With r2SCAN meta-GGA, we obtain for Cu₃Zn₂Al [#65] a mean imaginary dielectric constant ε₂ due to interband transitions at wavelengths of 800 to 2500 nm of 7.8.
With r2SCAN meta-GGA, we obtain for Mg₁₃Ga₂ [#2] a ρλ along the worst axis of 20.3 ×10⁻¹⁶ Ω m².
Calculations on Sr₃Cu₂Zn₄ [#187] with r2SCAN meta-GGA yield a real part of the dielectric function at 633 nm of -13 and an ε″(633 nm) of 8.2.
With r2SCAN meta-GGA, we obtain for La₂RhPd₃As₄ [#115] a La 5d electron count per atom (filled states) of 2.1, an occupied La 5d band center relative to the Fermi level of -2.79 eV, a La 4f electron count per atom (filled states) of 0.2, an occupied La 4f band center relative to the Fermi level of -2.01 eV, a Rh 4d electron count per atom (filled states) of 8.4 and an occupied Rh 4d band center relative to the Fermi level of -2.35 eV.